First-principles data

Ba2O5Re (Pnma) by r2SCAN shifted to the HSE06 gap => RI (long-wavelength limit) 2.28, electronic contribution to the dielectric constant 5.21, real part of the complex refractive index at 589 nm 2.46, zero-frequency electronic birefringence Δn(0) 0.043, birefringence Δn at 589 nm 0.413, photon energy at which the direct absorption coefficient reaches 1 μm⁻¹ 1.47 eV
ZnNi4O5 (C2/m) by r2SCAN+U => pressure derivative of the band gap 26.6 meV/GPa, computed change in band gap per unit volumetric strain -5.54 eV, computed slope of the minimum direct gap vs. ln(V/V_0) -5.69 eV, log-log slope of magnetic moment versus volume 0.10, K 209 GPa